First-principles data

Task: estimate the vdW-DF-cx result for the (11-20) surface of SrVZnF6 (P312) (5.4 Å film) (remark: doubtful: it includes the strain energy of another functional's geometry).
Answer: surface energy 0.76 J/m²

Q: What does r2SCAN meta-GGA give for the (010) face of Ag$_5$Al (Cmmm, no. 65) (18.1 Å film)?
A: The surface energy is 1.04 J/m².

Q: What does MEAM (force field) give for the (100) face of Cr$_5$Mn (C2/m, no. 12) (12.6 Å film)?
A: The surface energy is 2.29 J/m².

Q: What does SevenNet-l3i5+D3(BJ) (machine-learned potential) give for the (100) face of GaMoO$_4$F (P4/nmm, no. 129) (13.6 Å film)?
A: The surface energy is 0.48 J/m².